Formula & Symmetry & lab value & Theory & net magnetic moment μ [μB per atom] \\
\hline
CoPd & R-3m & CoPd (phase not stated): saturation moment per atom 1.16 μB & GGA-PBEsol & 1.08 \\